{"formula": "Ga₃In₄P₂As₅", "sg": "R3m, No. 160", "xc": "HSE06", "calculated direct gap Eg,dir [eV]": 0.471}